Calculated properties

| crystal | symmetry | expt. | method | calculated band gap [eV] |
|---|---|---|---|---|
| tetragonal Sn6InMg | P4/mmm | - | r2SCAN | 0.00 |
| monoclinic Pt8Fe2Ti | C2/m | - | HSE06 | 0.00 |
| monoclinic Cu2O5As | Pc | - | HSE06 | 1.29 |
| orthorhombic AlGa5Ir6 | Immm | - | r2SCAN | 0.00 |
| CaSnP | P4/nmm | - | r²SCAN+rVV10 | 0.00 |
| tetragonal ordered Ni3Sn0.75Si0.25 | P4/mmm | - | r2SCAN | 0.00 |
| monoclinic CaP3 | C2/m | - | HSE06 | 0.08 |
| orthorhombic ordered Mg2.75Zn2.25Cu | Cmmm | - | r2SCAN | 0.00 |
| ScRhO3 | Pnma | - | HSE06 | 2.88 |
| Na2MnCrSe4 | P2/m | - | r2SCAN | 0.00 |
| Mg2Si2As3P | C2 | - | HSE06 | 1.83 |
| hexagonal Ca3BN3 | P63/m | - | HSE06 | 2.30 |
| rhombohedral SnBi2S4 | R-3m | SnBi2S4 (hexagonal): band gap 0.54 eV | HSE06 | 1.03 |
| monoclinic NiY6Se5 | C2/m | - | r2SCAN | 0.00 |
| orthorhombic RhNiKF6 | Imma | - | HSE06 | 3.67 |
| orthorhombic Ag2TlCsI4 | I222 | - | HSE06 | 3.17 |
| monoclinic K2SbBr5 | C2 | - | r²SCAN+rVV10 | 1.89 |
| tetragonal HgFrCl2 | I4mm | - | r²SCAN+rVV10 | 0.65 |
| Cs3AuTe2 | R-3c | - | HSE06 | 2.76 |
| monoclinic C4H8N12O6 | P21/c | - | r²SCAN+rVV10 | 2.19 |
| orthorhombic LaAl2CmO6 | Imm2 | - | r2SCAN | 3.70 |
| triclinic Gd10C4Cl17 | P-1 | - | r²SCAN+rVV10 | 1.01 |
| rhombohedral Ga2Au2Ni3 | R-3m | - | r2SCAN | 0.00 |
| monoclinic ScLi2AsSe4 | P2/m | - | HSE06 | 1.65 |